Simulation summary

compound  space group  case  theory  remark  result
bond cleavage in isolated GaF3(CO)⁻ giving GaF3⁻ + CO  -  -  ωB97M-V//ωB97X-D3(BJ)  not checked against measurements  dissociation energy at 0 K 0.34 eV
the gas-phase ion-pair formation e⁻ + ZrCl4(NCMe) → ZrCl3(NCMe)⁺ + Cl⁻ + e⁻  -  NCMe: acetonitrile  B2GP-PLYP-D3(BJ)//ωB97X-D3(BJ)  not checked against measurements  thermochemical threshold E_th(0 K) 7.05 eV
clean GaN(10-10) (ε_∥ = +3.0%)  -  neutral Al atom on Ga's site, 1.40 nm² simulation cell  RPBE//r²SCAN+rVV10  r2SCAN+rVV10 missed its lab check  E_seg (layer 6 → top layer), negative if favorable 0.39 eV; E(layer 2) − E(layer 6) -0.07 eV; ΔE_seg(L6→L3), negative for favourable segregation 0.05 eV; segregation energy from the sixth to the fourth atomic layer, negative if favourable 0.01 eV
gas-phase dissociation GaMe2(NCO)⁺ → GaMe(NCO)⁺ + CH3  -  -  ωB97M-V//ωB97X-D3(BJ)  not checked against measurements  dissociation energy at 0 K 0.72 eV
Si27C18O45H54 supercell representing low-k OSG (SiCOH) with 2 terminal methyls per 3 Si  -  one H2O molecule, at rest in the lowest-energy site of one cell, centered 2.75 Å from the nearest atom of the pristine glass, shortest contact H–O 2.10 Å  r²SCAN+rVV10  the glass is a bond-switching model  net Bader charge on the molecule -0.01 e; internuclear distance of the longest bond in the molecule 0.972 Å; maximum displacement d_max of any glass atom 0.21 Å; E_strain (glass) 0.03 eV
(101) surface of α-cristobalite SiO2 with a single-silanol density of 4.9 nm⁻²  -  C atom (in C4H13N2OZr; bonded to 3 H and N; C-N 1.45 Å) of the adsorbed product of the step O-Zr(NMe2)3* + H2O → O-Zr(NMe2)2(OH)* + HNMe2 (earlier: Zr(NMe2)4 binds at O-H and loses NMe2 as HNMe2), θ = 0.61 nm⁻²  HSE06 ΔSCF on r²SCAN+rVV10 geometries  its lab check passed, but had no case like this; the product may have lower forms  C 1s core-level binding energy (CLBE, from the surface's pre-adsorption vacuum level, aligned to one measured peak) 291.65 eV
monoclinic HfO2  -  F-F pair (F_i–F_O), charge state 0, at the O site coordinated by 3 Hf at 2.04–2.14 Å  r²SCAN  such values missed their lab check  ΔE_B(O 1s) w.r.t. perfect bulk (initial-state approx., 1 atom, 2.5 Å from defect center) 0.21 eV; ΔE_B(O 1s) w.r.t. perfect bulk (initial-state approx., 1 atom, 2.7 Å from defect center) -0.20 eV; initial-state ΔE_B(O 1s), defective minus perfect crystal, for a single atom 2.8 Å from the defect centre (lower signed value of 2 site types there) 0.00 eV; initial-state O 1s core-level binding energy shift relative to the pristine crystal for an atom 2.8 Å from the defect center (higher value of 2 inequivalent site types at that distance) 0.19 eV; ΔE_B(O 1s) w.r.t. perfect bulk (initial-state approx., 1 atom, 2.9 Å from defect center) -0.06 eV; ΔE_B(O 1s) w.r.t. perfect bulk (initial-state approx., 1 atom, 3.1 Å from defect center) -0.11 eV
interstitial O in amorphous InGaZnO4 of low density (5.24 g/cm³)  -  at a site where it rests at charge 0 as a peroxide ion, with O bonded to Ga at 1.93 Å, Zn at 2.25 Å, In at 2.48 Å, and O bonded to Zn at 2.11 Å, In at 2.15 Å, Zn at 2.38 Å, Fermi level at the conduction band minimum, against ½O2  HSE  a learned potential made the glass; not checked against measurements, and a related check on crystals missed; a single hole may be bound too weakly; one site in one model; a lower form of another sort isn't counted  defect formation energy E^f[X^q] for q = -1 -0.09 eV
single Mo atom adsorbed on Mo(321) with 7.2 preadsorbed Cl atoms per nm²  -  periodic surface cell of 1.11 square nanometres  r²SCAN+rVV10//rev-vdW-DF2  the same calculation in rev-vdW-DF2 missed its lab check on clean surfaces  E_form relative to bulk Mo 0.57 eV; change in adsorption energy relative to the clean surface (positive = weaker binding) -0.01 eV
gas-phase reaction Al(CH3CH(CH2)CH3)2Cp → AlH(CH3CH(CH2)CH3)Cp + CH3C(CH2)CH3  -  -  ωB97M-V//PBE0-D3(BJ)  this method missed its lab check on main-group barriers  activation enthalpy ΔH‡ at 298 K, one step 137.5 kJ/mol
Rh deposition on the (111) face of Rh via thermal ALD half-cycles of Rh(acac)3 and O2  -  doses: 10 Pa for 2 s then 100 Pa for 10 s, with 5 s purges, acac: acetylacetonate  a mean-field microkinetic model on r²SCAN+rVV10//rev-vdW-DF2 (worse than guessing on published processes)  this model missed its lab check; the model has no sink for the precursor's carbon, so any that stays limits growth; the slab's lower magnetic state isn't used; no growth of Rh, with solid C favoured; that may be false, as this functional puts deposition too far uphill  net Rh deposition per ALD cycle at 100 °C 0.00 atoms/nm²
NiSi  Pnma  Sn migration by the vacancy mechanism, on Si's site, paired with a vacancy of Si, axes b < a < c  r²SCAN  -  net Bader charge of the Sn atom in the transition state 0.60 e; magnetic moment of Sn at the transition state 0.0 μB; relaxation volume ΔV_rel at the transition state 8.6 Å³; minimum Sn-Ni distance at the transition state 2.41 Å; minimum Sn-Si distance at the transition state 2.71 Å
dissociation of aqueous [PbCl2(H2O)] into H⁺ and [PbCl2(OH)]⁻  -  -  PBE0-D3(BJ)/SMD//B3LYP-D4 with no outer waters and a literature proton hydration energy  the same calculation in ωB97M-V/SMD missed its lab check; the method's mean absolute error on like measurements is 4.1 log units  acid dissociation constant (pKa) at 25 °C 10.9
Ti:ZrO2 in the antipolar Pbca phase, 6.25 cation% Ti  -  on a (111) polar-phase template at +1% epitaxial strain, in its own energetically favored orientation, one Zr30Ti2O64 quasirandom configuration  HSE06 on r²SCAN+rVV10 geometries  not checked against measurements  calculated band gap (counting any defect levels) 4.57 eV
W(110)/m-HfO2(010)/W(110) stack with 5.6 extra O atoms per nm²  -  O atom (bonded to 1 Al at 1.87 Å, 2 Hf at 2.06 to 2.15 Å and 1 W at 2.59 Å; bonded to the added Al; 1.7 Å into the monoclinic HfO2(010) from the electrode's outer plane) at Al on W's site (in the electrode's outer plane) in a stack  r²SCAN ΔSCF  atoms' shifts narrowly missed their lab check; one small model of the interface; the oxide's binding energies are probably too high  XPS binding energy of O 1s with respect to the Fermi level, calibrated to a single experimental line 530.80 eV
4H-SiC  P63mc  F on C's site next to interstitial F, in its lowest form at each charge  DD-r²SCAN  not checked against measurements  lowest eigenvalue of the elastic dipole tensor in charge state 0 (positive for lattice expansion) 14.6 eV; median of the three elastic dipole tensor eigenvalues for the defect with charge 0 (positive when the crystal tends to expand) 15.6 eV; elastic dipole tensor, max. principal value (q = 0, > 0 for expansion) 21.5 eV